Calculated properties

DFT (PBEsol) predicts that AlBP2 (space group No. 1) (chemically ordered, P1) has a mean atomic volume of 15.8 Å³/atom.
r2SCAN+D3(BJ) predicts that rhombohedral cesium germanium bromide (shear strain of +2.25% between the [0001] and [11-20] directions) has an orientationally averaged effective hole mass (harmonic average) of 0.064 m_e.
DFT (PBEsol) predicts that a two-dimensional structure of germanium monosulfide has an average nearest-neighbour interatomic distance of 2.379 Å, a vertical height h between the lowest and highest atoms of 2.411 Å, a unit-cell parameter a of 3.748 Å, a cell length b of 3.991 Å and an average of the 3 shortest interatomic distances from the S site of 2.470 Å.
RPBE gives ScInO3 (scandium indium oxide) (space group No. 161) an orientationally averaged effective hole mass (harmonic average) of 1.740 m_e.